Simulation summary

* LaOs3Si2 (P6/mmm), +2% uniaxial strain along [11-20]: DFT (PBEsol) uniaxial stress (+ tensile, − compressive) 3.006 GPa
* Mg₂InVO₆ (Cc, No. 9): WC (remark: doubtful) CBM effective mass 4.43 m₀
* tetragonal TiH₂: RPBE (remark: doubtful: it includes the strain energy of another functional's geometry) ΔH_f -0.40 eV per atom; vs observed: formation enthalpy = -144.3 kJ/mol (298.15 K)
* PtNi₂GaAl₂ (Cmmm, No. 65): WC density of states at the Fermi level 0.377 states/eV per atom